First-principles data

Task: estimate the LDA result for ZrN (space group P-62m) (biaxially strained by +2.4% in the (0001) plane, cell otherwise fixed).
Answer: N(E) within ~0.2 eV of EF 0.707 states/eV per atom

Task: estimate the PBEsol result for NbHfAs (space group P4/nmm).
Answer: N(E) within ~0.2 eV of EF 0.560 states/eV per atom, ħω_p (directional average) 4.347 eV, unscreened plasma energy in the basal plane 4.767 eV, Drude plasma energy ħω_p along the c axis 3.353 eV, orientation-averaged ρλ product 13.80 10⁻¹⁶ Ω m² and resistivity–mean free path product in the basal plane 12.12 10⁻¹⁶ Ω m²

Task: estimate the PBEsol result for RhCuAl (space group P-3m1).
Answer: N(E) within ~0.2 eV of EF 0.489 states/eV per atom, ħω_p (directional average) 5.601 eV, unscreened plasma energy in the basal plane 5.709 eV, Drude plasma energy ħω_p along the c axis 5.378 eV, orientation-averaged ρλ product 9.359 10⁻¹⁶ Ω m² and resistivity–mean free path product in the basal plane 8.739 10⁻¹⁶ Ω m²

Task: estimate the HSE06 result for fluorite-type NiSi2 (+1% [110] uniaxial strain).
Answer: N(E) within ~0.2 eV of EF 0.239 states/eV per atom, average band velocity magnitude at EF 7.475 10⁵ m/s, strain energy 0.071 meV/atom and uniaxial tensile stress (negative in compression) 0.658 GPa

Measurements on AlFe3 (Fm-3m) find an ordered moment of 1.46 μB (D03, for Fe, 298 K, A site, neutron diffraction).
Task: estimate the HSE12s result for D03-ordered AlFe3 (remark: doubtful: the cells may be in different spin or electronic states, so their differences needn't come from the stated change).
Answer: N(E) within ~0.2 eV of EF 0.180 states/eV per atom, spin polarisation in the vicinity of the Fermi level 18.87 % and largest single-site spin moment (m_max) 3.388 Bohr magnetons

Task: estimate the r2SCAN result for Rh2MoMg (space group P4/mmm).
Answer: N(E) within ~0.2 eV of EF 0.668 states/eV per atom, isotropic shear modulus μ (Hill approximation) 96.90 GPa, Young's modulus (Voigt–Reuss–Hill average) 246.1 GPa, elastic modulus C11 351.7 GPa, elastic modulus C12 88.17 GPa and elastic modulus C13 132.4 GPa

Q: What does r2SCAN give for NiPtCo2Cu2 (space group P4/mmm) (+0.5% (001) biaxial strain)?
A: The N(E) within ~0.2 eV of EF is 0.716 states/eV per atom, the spin polarisation in the vicinity of the Fermi level is -51.86 %, the largest single-site spin moment (m_max) is 2.052 Bohr magnetons, the strain energy is 0.479 meV/atom and the avg. in-plane stress (+ = tension) is 1.137 GPa.

Q: What does r2SCAN give for Sc3AlSi2 (space group Immm) (+1.12% shear strain between [100] and [010])?
A: The N(E) within ~0.2 eV of EF is 0.548 states/eV per atom, the strain energy is 0.769 meV/atom and the shear stress is 1.172 GPa.

Q: What does LDA give for TiZr2Mo (space group Fm-3m)?
A: The N(E) within ~0.2 eV of EF is 1.897 states/eV per atom, the average band velocity magnitude at EF is 3.496 10⁵ m/s, the isotropic shear modulus μ (Hill approximation) is 18.31 GPa, the Young's modulus (Voigt–Reuss–Hill average) is 52.59 GPa, the elastic modulus C11 is 171.7 GPa and the elastic modulus C12 is 120.6 GPa.

Q: What does r2SCAN give for Mo2CSi (space group P63/mmc) (same cell size and shape as Ti2CSi)?
A: The N(E) within ~0.2 eV of EF is 0.608 states/eV per atom.

Task: estimate the r²SCAN+D3(BJ) result for rock-salt NbC (space group Fm-3m) (-1% (110) biaxial strain).
Answer: N(E) within ~0.2 eV of EF 0.342 states/eV per atom, average band velocity magnitude at EF 8.554 10⁵ m/s, ħω_p (directional average) 7.797 eV, orientation-averaged ρλ product 7.061 10⁻¹⁶ Ω m², strain energy 4.483 meV/atom and avg. in-plane stress (+ = tension) -6.633 GPa

Task: estimate the PBEsol result for CuSrAsF (space group P4/nmm).
Answer: N(E) within ~0.2 eV of EF 0.364 states/eV per atom

Task: estimate the MS1 result for Al2FeMn (space group Fm-3m).
Answer: N(E) within ~0.2 eV of EF 0.579 states/eV per atom, average band velocity magnitude at EF 4.763 10⁵ m/s, spin polarisation in the vicinity of the Fermi level -47.26 % and largest single-site spin moment (m_max) 3.416 Bohr magnetons

Task: estimate the LDA result for beta1-AlCu3 (-1.5% [111] uniaxial strain).
Answer: N(E) within ~0.2 eV of EF 0.264 states/eV per atom and average band velocity magnitude at EF 11.82 10⁵ m/s

Q: What does PBEsol give for SnMo2S6 (space group P-3m1)?
A: The N(E) within ~0.2 eV of EF is 0.270 states/eV per atom.

Task: estimate the AM05 result for Mo2Pb3Sb (space group Fmm2).
Answer: N(E) within ~0.2 eV of EF 0.659 states/eV per atom

Task: estimate the r²SCAN+D3(BJ)+SOC result for Ta2Ir (space group I4/mmm) (on the lattice of Zr2Ir).
Answer: N(E) within ~0.2 eV of EF 1.011 states/eV per atom and average band velocity magnitude at EF 3.989 10⁵ m/s

Q: What does HSE06 give for SrZrAu2 (space group P4/mmm) (on the lattice of SrZrPt2)?
A: The N(E) within ~0.2 eV of EF is 0.642 states/eV per atom and the average band velocity magnitude at EF is 4.920 10⁵ m/s.

Task: estimate the HSE06+D3(BJ) result for Ta2PdS4Se2 (space group C2/m).
Answer: N(E) within ~0.2 eV of EF 0.118 states/eV per atom

Task: estimate the PBEsol result for TaZr5 (space group P-62m).
Answer: N(E) within ~0.2 eV of EF 1.343 states/eV per atom

Task: estimate the mBEEF result for AgAu2Nb (space group P4/mmm).
Answer: N(E) within ~0.2 eV of EF 0.599 states/eV per atom and average band velocity magnitude at EF 5.579 10⁵ m/s

Q: What does HSE06 give for CoMn2Ge (space group F-43m) (-2% (001) biaxial strain) (remark: doubtful: the run may have ended in a false, metastable or unconverged electronic or spin state)?
A: The N(E) within ~0.2 eV of EF is 0.164 states/eV per atom, the spin polarisation in the vicinity of the Fermi level is 65.58 %, the largest single-site spin moment (m_max) is 3.981 Bohr magnetons, the strain energy is 1.935 meV/atom and the avg. in-plane stress (+ = tension) is -0.733 GPa.

Q: What does vdW-DF2 give for Ti2Si3 (space group Fdd2)?
A: The N(E) within ~0.2 eV of EF is 0.608 states/eV per atom.

Q: What does PBEsol give for CuRu2Nb3 (space group P4/mmm)?
A: The N(E) within ~0.2 eV of EF is 0.950 states/eV per atom, the ħω_p (directional average) is 4.797 eV, the unscreened plasma energy in the basal plane is 5.034 eV, the Drude plasma energy ħω_p along the c axis is 4.286 eV, the orientation-averaged ρλ product is 8.583 10⁻¹⁶ Ω m² and the resistivity–mean free path product in the basal plane is 7.846 10⁻¹⁶ Ω m².